{"formula": "InAgPdPt", "sg": "Pmmm", "xc": "optB86b-vdW", "remark": "doubtful", "mean Fermi velocity [10⁵ m/s]": 5.738}
{"formula": "AlAs", "sg": "Cmcm", "xc": "DFT (PBEsol)", "remark": "doubtful", "mean Fermi velocity [10⁵ m/s]": 5.825}
{"formula": "In2CaSb", "sg": "P4/mmm", "case": "at 4.5 GPa", "xc": "hybrid DFT (HSE06)", "remark": "doubtful", "mean Fermi velocity [10⁵ m/s]": 7.281}
{"formula": "ZnAuNi2", "sg": "I4/mmm", "case": "-2.25% biaxial strain in the (001) plane", "xc": "hybrid DFT (HSE06)", "mean Fermi velocity [10⁵ m/s]": 6.051}
{"formula": "CsCl-type YSb", "sg": "Pm-3m", "xc": "MS-PBEl", "remark": "doubtful", "mean Fermi velocity [10⁵ m/s]": 3.521}
{"formula": "AuCoBa2", "sg": "R3m", "case": "on the lattice of Ba2IrAu", "xc": "DFT-LDA", "remark": "doubtful", "mean Fermi velocity [10⁵ m/s]": 1.841}
{"formula": "Pt2NbIn", "sg": "P4/mmm", "xc": "DFT-LDA", "remark": "doubtful", "mean Fermi velocity [10⁵ m/s]": 4.143}
{"formula": "NiMoNb2", "sg": "P4/mmm", "xc": "DFT (PBEsol)", "remark": "doubtful", "mean Fermi velocity [10⁵ m/s]": 3.207}
{"formula": "RuSi", "sg": "Fm-3m", "xc": "TM", "remark": "doubtful", "mean Fermi velocity [10⁵ m/s]": 3.606}
{"formula": "W3Al", "sg": "P4/mmm", "xc": "r2SCAN-L", "remark": "doubtful", "mean Fermi velocity [10⁵ m/s]": 3.836}
{"formula": "Se", "sg": "C2/m", "xc": "rev-vdW-DF2", "mean Fermi velocity [10⁵ m/s]": 5.515, "energy relative to the P3221 structure [meV/atom]": 103.0}
{"formula": "α-Ti", "sg": "P6_3/mmc", "xc": "DFT-LDA", "mean Fermi velocity [10⁵ m/s]": 2.422}
{"formula": "L12 U3Si", "xc": "hybrid DFT (HSE06)", "mean Fermi velocity [10⁵ m/s]": 4.188}
{"formula": "TaAl", "sg": "Pm-3m", "xc": "hybrid DFT (HSE06)", "remark": "doubtful", "mean Fermi velocity [10⁵ m/s]": 5.275}
{"formula": "AuFe", "sg": "R-3m", "xc": "DFT (r2SCAN)", "remark": "doubtful", "mean Fermi velocity [10⁵ m/s]": 4.253}
{"formula": "InCuAu2", "sg": "P4/mmm", "case": "on the lattice of Ni2CuIn", "xc": "SCAN", "remark": "doubtful", "mean Fermi velocity [10⁵ m/s]": 13.11}
{"formula": "L12 CuAu3", "xc": "r2SCAN+D3(BJ)", "mean Fermi velocity [10⁵ m/s]": 9.054}
{"formula": "GaHf2C", "sg": "R3m", "case": "at 8 GPa", "xc": "r2SCAN+SOC", "mean Fermi velocity [10⁵ m/s]": 6.269}
{"formula": "GaMo2C", "sg": "P-6m2", "case": "+2.25% shear strain between [1-100] and [11-20]", "xc": "DFT-LDA", "mean Fermi velocity [10⁵ m/s]": 3.602}
{"formula": "L10 CuAu", "case": "+1.6% uniaxial strain along [110]", "xc": "vdW-DF3-opt2", "remark": "doubtful", "mean Fermi velocity [10⁵ m/s]": 10.04}
{"formula": "SnAuSb", "sg": "F-43m", "xc": "TASK", "mean Fermi velocity [10⁵ m/s]": 6.668}
{"formula": "PdZrSc2", "sg": "P4/mmm", "case": "+1% biaxial strain in the (001) plane", "xc": "optB86b-vdW", "mean Fermi velocity [10⁵ m/s]": 2.956}
{"formula": "PtGe", "sg": "P6_3/mmc", "xc": "DFT (PBEsol)", "remark": "doubtful", "mean Fermi velocity [10⁵ m/s]": 7.829}
{"formula": "alpha-Ta2C", "sg": "P-3m1", "case": "+3% biaxial strain in the (11-20) plane, other dimensions held", "xc": "TASK", "remark": "doubtful", "mean Fermi velocity [10⁵ m/s]": 4.608}